Calculated properties

[HSE06] P21/c HfO₂ co-doped with 3.12% Ta on the cation sublattice and 1.56% N on the anion sublattice, no applied stress, one SQS realization with cell contents Hf₃₁TaO₆₃N (remark: not checked against measurements): direction-averaged optical permittivity = 4.34
[rev-vdW-DF2] in-layer S interstitial defect in free-standing ML 1T-ZrS₂ (remark: the same atoms are lower as another defect; depends on the cell's size; not checked against measurements): E_f^0 referenced to α-sulfur = 2.95 eV, formation energy in charge state 0 with the chemical potentials at the Zr-rich limit = 5.30 eV, formation energy in charge state 0 with the chemical potentials at the S-rich limit = 2.95 eV
[r²SCAN+rVV10] amorphous Al2O3 with 7.2 OH per nm², tetrakis(dimethylamido)hafnium adsorbed on a full inhibitor layer of aniline (bound by aniline + OH* → C6H6N* + H2O; 4.5 per nm²), less one molecule per cell,, 1.11 nm² cell (remark: not checked against measurements; one patch of a glass that a learned potential made; the slab has a lower form): molecular adsorption energy (negative if bound) = -0.76 eV
[ωB97M-V//PBE0-D3(BJ)] gas-phase reaction YCp2(SiH3) → YCp2 + SiH3 (remark: not checked against measurements): bond dissociation enthalpy at 298 K = 283.5 kJ mol⁻¹, G(products) − G(reactants) at 298 K and 1 bar = 242 kJ mol⁻¹, G(products) − G(reactants) at 500 K and 1 bar = 212 kJ mol⁻¹, G(products) − G(reactants) at 700 K and 1 bar = 182 kJ mol⁻¹
[r²SCAN-D4//ωB97X-D3(BJ)] product complex of the gas-phase protolysis Al(CH3CH(CH3)O)(CH3)2 + HCl → Al(CH3)2Cl + CH3CH(CH3)OH, spin multiplicity 1 (remark: not checked against measurements): H − H(separated reactants) at 298 K = -132.5 kJ mol⁻¹
[HSE06] 4H-SiC, N dopant on a C site complexed with a F dopant on a C site (NC–FC), 4H polytype, charge +1, spin 1/2, on the hexagonal site of C and the quasi-cubic site of C, about C1 symmetry, nucleus: Si with 3 C at 1.87 to 1.99 Å, 3.11 Å from the atom with the most spin (remark: this charge is never the stable one; rough, as it's sensitive to the k-mesh; the isotropic part lacks core polarization): A_iso(²⁹Si) = 43.9 MHz, A_dip(²⁹Si) (A∥ = A_iso + 2A_dip) = -4.83 MHz
[r²SCAN-D4//ωB97X-D3(BJ)] gas-phase dissociative electron attachment e⁻ + SnMeF2 → SnMeF⁻ + F (remark: not checked against measurements): Eth (thermochemical, 0 K) = 2.76 eV
[r²SCAN+rVV10 on rescaled PBEsol geometries] Mo (Im3̄m), (100) slab, assuming the surface does not reconstruct (remark: not checked against measurements): work function = 3.9 eV [experiment: work function 4.53 eV (bcc, (100) face, mean of 4 values, photoemission)]
[r2SCAN] W3CoB3 (Cmcm), r2SCAN structure, axes a < b < c: ballistic conductance per unit area across the (111) plane = 0.433 ×10¹⁵ S/m²
[HSE06 on r²SCAN geometries] amorphous phase of InGaZnO₄ (270 K/ps quench), O atom (bonded to 3 In and 1 Ga; 3.11 Å from the defect) at interstitial H (charge -1; as a hydroxyl; nearest metals Ga at 2.4 Å, In at 2.5 Å, Zn at 2.5 Å, In at 2.8 Å and In at 2.8 Å) (remark: such values missed their lab check; a learned potential made the glass; metals trap two of the electrons, and in HSE06 such forms are almost never as stable as charge +1; includes a lasting rearrangement of the glass): ¹⁷O quadrupolar coupling constant C_Q = -2.49 MHz
[rev-vdW-DF2] CH₂C(O)CHC(CH₂)O on Ru(101̄5) (remark: this method missed its lab check): E_f [CH₄(g)/H₂O(g)/H₂(g) reference] = 3.20 eV
[B3LYP-D4/C-PCM] the fourth intermediate in the aqueous cleavage of the Si-O bond of SiF3-OSiH3 (a cluster model of SiO2) by H2PO4⁻, 3 further explicit waters, etchant at 1 mol/L, associative path; at this point: adduct: Si–O(leaving group) distance = 1.927 Å